Computed values

Crystal; Symmetry; Theory; Result
RhInSn3 intermetallic; C2/m; r²SCAN; "electrons per atom (filled shells, Rh 4d) 8.5; band centre from the Fermi level (filled shells, Rh 4d) -2.74 eV; electrons per atom (filled shells, In 5s) 1.2; band centre from the Fermi level (filled shells, In 5s) -5.25 eV; electrons per atom (filled shells, In 5p) 1.8; band centre from the Fermi level (filled shells, In 5p) -3.79 eV"
Ba2GaSbAs; P21/m; r²SCAN+rVV10; "elastic constant (C11) 43.6 GPa; elastic constant (C12) 14.2 GPa; elastic constant (C13) 21.0 GPa; elastic constant (C22) 39.0 GPa; elastic constant (C23) 27.1 GPa; elastic constant (C33) 56.7 GPa"